Simulation summary

reaction Ru(Me-amd)2(CO)2* → Ru(CH3NC(CH3)NCH2)(Me-amd)(CO)2* + H* on Al-terminated RuAl(100) precovered with 22.3 Ru per nm², 1.61 nm² cell, Me-amd: N,N'-dimethylacetamidinate by harmonic transition-state theory on optB88-vdW//rev-vdW-DF2 (remark: the same calculation in rev-vdW-DF2 missed its lab check on clean surfaces' barriers; the search may have missed a lower arrangement of the layer; may be too fast, as any rise to the separated fragments isn't counted) -> log10 of the reactive sticking coefficient at 300 °C 0.0
alpha-Al2O3, Ga–O complex (Ga_Al–O_i), charge -1, spin 1/2, about C1 symmetry, nucleus: Al with 7 O at 1.86 to 2.15 Å, 1.98 Å from the atom with the most spin, mean of 2 alike by r2SCAN on HSE06 geometries (remark: this charge is never the stable one; the isotropic part lacks core polarization) -> isotropic hyperfine parameter a for ²⁷Al -26.5 MHz, ²⁷Al anisotropic hyperfine constant b (A∥ = a + 2b) 0.71 MHz
reaction Co(CH2CHCH2)(CO)3(g) + 3/8 (CH3)3CNH2(g) → Co(s) + 3/8 CH3C(CH2)NH2(g) + 13/8 CH2CCH2(g) + 3/2 CO2(g) by ωB97M-V with measured sublimation enthalpies (remark: this method missed its lab check) -> enthalpy of reaction at 298 K 0.35 eV
Ga-Zn-O in the amorphous phase (Ga:Zn at. ratio 5:1), Ga atom (bonded to 5 O; 3.42 Å from the defect) at an O vacancy (charge +2; the missing O was bonded to 3 Ga; nearest metals Ga at 1.5 Å, Ga at 2.0 Å, Ga at 2.8 Å, Ga at 3.0 Å and Ga at 3.4 Å) by r2SCAN meta-GGA (remark: such values missed their lab check; a learned potential made the glass) -> ⁷¹Ga quadrupolar coupling constant C_Q 8.8 MHz, ηQ 0.40
N substituting for Si near the interface between SiO2 and Si(001), Si side of interface 2, 1.5 Å in, 2×O + 2×Si bonding by HSE06 hybrid DFT (remark: one site in one model; a nearby site is lower; a lower state of another sort isn't counted; includes a wider rearrangement of the stack; its rebonding leaves an atom further out short of a bond; this method missed its lab check) -> U_eff = E(q+1) + E(q−1) − 2E(q) at q = 0 0.46 eV, U_eff = E(q+1) + E(q−1) − 2E(q) at q = -1 3.69 eV, U_eff = E(q+1) + E(q−1) − 2E(q) at q = -2 -2.63 eV
In-Ga-O in the amorphous phase (In:Ga at. ratio 1:5), Ga atom (bonded to 4 O; 3.60 Å from the defect) at an O vacancy (charge 0; the missing O was bonded to 1 In and 2 Ga; nearest metals Ga at 1.5 Å, Ga at 1.7 Å, In at 2.2 Å, Ga at 3.5 Å and Ga at 3.6 Å) by r2SCAN meta-GGA (remark: not checked against measurements; a learned potential made the glass; with the core hole its sign may differ) -> Ga 1s binding energy shift in the initial-state approximation, relative to the Ga mean in the pristine film -0.24 eV, initial-state chemical shift of the Ga 1s XPS binding energy from the same atom's defect-free value 0.01 eV
ZrB2 in P6/mmm, Y migration by the vacancy mechanism, on Zr's site, paired with a vacancy of Zr by r2SCAN meta-GGA -> Q_Bader(Y), lowest-energy state 1.56 e, local magnetic moment on Y in the most stable configuration 0 Bohr magnetons, relaxation volume in the lowest-energy state 1.1 Å³, minimum Y-B distance in the ground state 2.57 Å, minimum Y-Zr distance in the ground state 3.17 Å
•C≡Si3 center with F added close to the SiO2/4H-SiC{0001} interface of model 3, 0.9 Å deep in 4H-SiC, interface 2, C-face (000-1) 4H-SiC/SiO2 by HISS (remark: one site in one model; the site was built around H, so may be tight; a lower structure may be missing; not checked against measurements) -> dissociation energy for release of a free F atom, defect charge q = 0 in both initial and final states 3.55 eV, binding energy relative to an isolated F atom (positive if bound) with the Fermi level at the 4H-SiC valence band maximum 3.55 eV, BE w.r.t. free F atom (positive = bound, midgap EF in 4H-SiC) 3.55 eV, Eb vs. free F atom (EF = Ec of 4H-SiC, > 0 if bound) 2.10 eV
4H-SiC in P63mc, B on Si's site next to a vacancy of Si, in its lowest form at each charge by HSE06 hybrid DFT (remark: the spin is unsure; not checked against measurements) -> ΔE_form at ε_vol = -1.5% (hydrostatic), q = -1, EF at VBM -72 meV, ΔE_form at ε_vol = +1.5% (hydrostatic), q = -1, EF at VBM 53 meV, formation energy at -2% (001) biaxial strain relative to the unstrained crystal, charge state -1, Fermi level at the valence band maximum -323 meV, formation energy at +2% (001) biaxial strain relative to the unstrained crystal, charge state -1, Fermi level at the valence band maximum -54 meV, E_form(ε = -1%) − E_form(ε = 0), uniaxial σ ∥ [100], q = -1, EF = EV, lowest-energy orientation -133 meV, E_form(ε = +1%) − E_form(ε = 0), uniaxial σ ∥ [100], q = -1, EF = EV, lowest-energy orientation -57 meV
β-Ga2O3 in C2/m, S–vacancy complex (SO–VGa), charge 0, spin 1/2, on the Ga site with 4 O at a mean 1.84 Å and the O site with 3 Ga at a mean 1.87 Å, about C1 symmetry, nucleus: Ga with 6 O at 1.93 to 2.05 Å, 3.08 Å from the atom with the most spin by r2SCAN on HSE06 geometries (remark: a lower, rearranged state exists; the isotropic part lacks core polarization; in a test radical the isotropic part was over 25% off the all-electron value) -> gallium-69 contact hyperfine constant 43.2 MHz, ⁶⁹Ga anisotropic hyperfine parameter b (A∥ = a + 2b) 2.30 MHz
monoclinic ZrO2, Nb–H complex (Nb_Zr–H_i), minimum-energy configuration at every charge state by HSE06 hybrid DFT (remark: the supercell may bias an open shell's anisotropy; not checked against measurements) -> formation energy shift per percent of tensile biaxial (001) strain, q = -1, at EF = EV -107 meV/%, formation energy change per unit tensile strain under [100] uniaxial stress, q = -1, EF at the valence band maximum -53 meV/%
normal spinel MgAl2O4, Ni in an interstitial position (Ni_i) by HSE06 hybrid DFT (remark: a lower state may be missing; less sure for a partly filled d or f shell; the host's gap may be too narrow; this method missed its lab check) -> (2+/1+) CTL above the VBM 3.95 eV, (2+/1+) CTL below the CBM 3.23 eV, (1+/0) CTL above the VBM 5.31 eV, (1+/0) CTL below the CBM 1.87 eV
vitreous Al3O3N, one triplet O2 molecule, most stable site in a single supercell, center 2.43 Å from the nearest unperturbed host atom, shortest guest–host distance d(O–O) = 2.54 Å, static by r2SCAN+rVV10 (remark: a learned potential made the glass; bonds of the glass change; the search can miss sites where the gas takes an electron or reacts) -> QTAIM charge of the molecule -0.11 e, spin moment on the molecule normalized to the free-molecule value 0.96, bond length of the molecule 1.231 Å, displacement of the most displaced atom of the amorphous host 0.79 Å, glass deformation energy E_def 0.41 eV, ΔE_strain remaining in the host after gas removal 0.23 eV
In-Zn-O in the amorphous phase (In:Zn at. ratio 2:1), O atom (neighbours Zn at 1.88 Å (which has 4 O), In at 2.09 Å (5 O), In at 2.13 Å (6 O); 3.49 Å from the defect) at an O vacancy (charge +2; the missing O was bonded to 3 In; nearest metals In at 2.1 Å, In at 2.5 Å, In at 2.8 Å, Zn at 3.0 Å and Zn at 3.3 Å), smeared by 1 eV, energy axis anchored to the peak position measured for ZnO by r2SCAN with half a core hole (remark: such values missed their lab check; a learned potential made the glass; includes a lasting rearrangement of the glass) -> O K-edge onset energy (σ = 0.25 Mb) 531.05 eV, spectral centroid Ec of the oxygen K-edge absorption in the range 528 to 548 eV 538.41 eV, 1st peak energy in O K-XANES (of 4 peaks) 534.7 eV, O K-edge XAS peak position (peak 2 of 4) 536.4 eV, hν at O K-edge XAS peak 3 of 4 540.3 eV, E_peak (O K-edge XAS, peak 4 of 4) 545.3 eV
SiI(ads) + H(ads) → HI(ads) + Si(ads) on Co/Si-terminated CoSi2(110) by harmonic transition-state theory on RPBE//rev-vdW-DF2 (remark: only an estimate, as no saddle converged) -> 200 °C forward rate constant per site at unit coverages, log10(k/s⁻¹) -3.0, 300 °C forward rate constant per site at unit coverages, log10(k/s⁻¹) -0.2, 400 °C forward rate constant per site at unit coverages, log10(k/s⁻¹) 1.9, log10 kb (s⁻¹ per site, unit coverages) at 300 °C 10.9
bare Ru(0001), band of the Ru-C stretch of CH bonded to two C and Ru (mixed with the skeletal bend at CH bonded to two C and Ru; one mode per cell) at the reacting site before the step C5H5* → C5H4* + H* (earlier: Cp is adsorbed alone), 1.0 nm² cell by r2SCAN+rVV10 (remark: such values missed their lab check in r2SCAN+rVV10) -> harmonic frequency 389 cm⁻¹, harmonic freq. (deuterated, H → D) 376 cm⁻¹
Os_1 on Cu(111) by transition-state theory on r2SCAN+rVV10 (remark: this method missed its lab check on barriers; only a scale, as the barrier is under 3 kT) -> k_hop per path along the easiest direction (T = 25 °C) 5.2e+11 s⁻¹, k_hop per path along the easiest direction (T = 100 °C) 6.4e+11 s⁻¹, k_hop per path along the easiest direction (T = 250 °C) 8.1e+11 s⁻¹, k_hop per path along the easiest direction (T = 400 °C) 9.2e+11 s⁻¹
the gas-phase ligand exchange SiHCl2CH3 + Al(CH3)3 → SiHCl(CH3)2 + Al(CH3)2Cl by PBE0-D3(BJ)//ωB97X-D3(BJ) (remark: not checked against measurements) -> activation enthalpy at 298 K relative to the separated reactants on the singlet surface 57.1 kJ/mol
amorphous Ga-Zn oxide (Ga:Zn = 1:5), O atom (bonded to 4 Zn; 3.06 Å from the defect) at an O vacancy (charge +2; the missing O was bonded to 2 Ga and 1 Zn; nearest metals Zn at 2.3 Å, Ga at 2.9 Å, Ga at 2.9 Å, Zn at 3.0 Å and Zn at 3.2 Å) by HSE06 on r2SCAN geometries (remark: such values missed their lab check; a learned potential made the glass; includes a lasting rearrangement of the glass) -> C_Q (e²qQ/h) of ¹⁷O 2.49 MHz
Pca2₁ HfO2 with 6.25% Sc on cation sites, compensated by vacancies on 1.56% of O sites, ε = +2% (biaxial), (111) film, Hf30Sc2O63 SQS supercell, uniform P reversal, spacer and polar layers trading places by DFT (PBEsol) (remark: not checked against measurements; another path to the same state is lower) -> ferroelectric switching barrier 72.4 meV per formula unit
rutile SnO2 in P42/mnm, Tc on Sn's site, charge +2, spin 1/2, about D2h symmetry, nucleus: O with 3 Sn at 2.04 to 2.07 Å, 5.67 Å from the atom with the most spin, mean of 4 alike by HSE06 hybrid DFT -> smallest-magnitude principal value of the ¹⁷O hyperfine tensor -0.23 MHz, principal component of A(¹⁷O) with the second-largest magnitude -0.26 MHz, ¹⁷O A-tensor eigenvalue of largest magnitude -0.86 MHz, core spin-polarisation contribution to A_iso(¹⁷O) 0.09 MHz
gas-phase reaction La(Me-amd)3 + H2O → La(OH)(Me-amd)2 + HMe-amd, Me-amd: N,N'-dimethylacetamidinato by ωB97M-V//PBE0-D3(BJ) (remark: not checked against measurements; the saddle lies below the separated products; the reactants first form a complex; the barrier from the reactants' complex may be much higher) -> Gibbs free energy of activation at 298 K and 1 bar (one step, relative to separated reactants) -15 kJ/mol, Gibbs free energy of activation at 500 K and 1 bar (one step, relative to separated reactants) 20 kJ/mol, Gibbs free energy of activation at 700 K and 1 bar (one step, relative to separated reactants) 55 kJ/mol
ordered Mg0.125Zn0.875Se in F-43m, In at the Zn position (InZn), ordered alloy, Wyckoff position 4b, coordinated by 4 Se at an average distance of 2.47 Å by r2SCAN meta-GGA -> shortest In–Se bond length, q = +1 2.57 Å, indium displacement from the lattice site in the +1 charge state 0.01 Å
wurtzite AlN with Zn on 16.7% of the cation sites and Ti on 16.7% of the cation sites, (0001) film at +1% biaxial strain, one quasi-random Al32Zn8Ti8N48 cell, lowest unconstrained path found for polarization reversal in 48 formula units by r2SCAN+rVV10 (remark: not checked against measurements) -> ferroelectric switching barrier 77.1 meV per formula unit
gas-phase reaction MoI4 + HCl → MoClI3 + HI by transition-state theory with Eckart tunneling on ωB97M-V//ωB97X-D3(BJ) (remark: this method missed its lab check on rates; part of the path wasn't followed, so the barrier may be higher) -> log10 P_rxn (per collision, T = 100 °C, high-pressure limit) -10.5, log10 P_rxn (per collision, T = 200 °C, high-pressure limit) -9.0, log10 P_rxn (per collision, T = 300 °C, high-pressure limit) -8.0, log10 P_rxn (per collision, T = 400 °C, high-pressure limit) -7.3
Ga-Zn-O in the amorphous phase (Ga:Zn at. ratio 1:2), O atom (bonded to 2 Ga and 1 Zn; 3.45 Å from the defect) at interstitial H (charge +1; as a hydroxyl; nearest metals Zn at 2.5 Å, Ga at 2.5 Å, Zn at 2.6 Å, Zn at 2.9 Å and Zn at 3.1 Å) by HSE06 on r2SCAN geometries (remark: such values missed their lab check; a learned potential made the glass) -> C_Q (e²qQ/h) of ¹⁷O 5.18 MHz
second transition state of Si-Ge bond rupture in the wet etching of SiGe by aqueous OH⁻ (cluster model Si(GeH3)(OH)F-GeH3), 3 further explicit waters, etchant at 1 mol/L, associative path; at this point: Si-Ge breaks by ωB97M-V/SMD//B3LYP-D4 -> Wiberg bond order (WBO) of the silicon–germanium bond to the leaving group 0.26, IAO partial charge of the central Si 1.51 e, net atomic charge of the leaving Ge from IAO population analysis -0.33 e
gas-phase reaction Al(CH3)2(OH) + H2O → Al(CH3)(OH)2 + CH4 by PBE0-D3(BJ)//ωB97X-D3(BJ) (remark: the same calculation in ωB97M-V missed its lab check on activation energies) -> activation enthalpy at 298 K relative to the separated reactants on the singlet surface -17.8 kJ/mol
amorphous-phase In2O3, In atom (bonded to 5 O; 3.76 Å from the defect) at an O vacancy (charge +2; the missing O was bonded to 4 In; nearest metals In at 2.4 Å, In at 2.4 Å, In at 2.4 Å, In at 2.5 Å and In at 3.1 Å) by r2SCAN meta-GGA (remark: such values missed their lab check, which had only other elements; a learned potential made the glass) -> ¹¹⁵In C_Q 265 MHz, ηQ 0.11
the reaction SiH2I2* → SiHI2* + H* on Si/Ti-terminated Ti5Si3(0001) by RPBE//rev-vdW-DF2 (remark: the program warned about an electronic state; the barrier may be too low, as DFT didn't follow the whole path; it probably has a faster way to split) -> transition-state energy relative to the gas-phase reactant -1.47 eV
In-Ga-O in the amorphous phase (In:Ga at. ratio 1:2), O atom (neighbours Ga at 1.85 Å (which has 4 O), Ga at 1.92 Å (4 O), In at 2.11 Å (5 O); 2.26 Å from the defect) at an O vacancy (charge +2; the missing O was bonded to 1 In and 2 Ga; nearest metals Ga at 2.0 Å, Ga at 2.3 Å, In at 2.5 Å, Ga at 2.9 Å and Ga at 3.1 Å) by HSE06 on r2SCAN geometries (remark: such values missed their lab check; a learned potential made the glass) -> C_Q (e²qQ/h) of ¹⁷O 5.47 MHz, ηQ 0.52
gallium nitride GaN, B–N complex (B_Ga–N_i), charge +1, Cs symmetry, local vibrational mode: the 2nd highest of 8 by HSE06 at r2SCAN's lattice -> harmonic vibrational frequency 827 cm⁻¹